Calculated properties

* SiH4 adsorbed on the Si-terminated NbSi2(10-12) surface pre-covered by 5.2 I nm⁻², simulation cell of 1.53 nm² in the surface plane: rev-vdW-DF2 (remark: the layer rearranges into a higher form than its reference, and a lower one may exist) shortest bond from adsorbate Si to surface Si 2.49 Å, shortest bond from adsorbate Si to surface Nb 2.60 Å, shortest bond from adsorbate H to surface Nb 1.89 Å, shortest bond from adsorbate H to surface Si 1.68 Å, longest Si-H bond length within the adsorbate 1.84 Å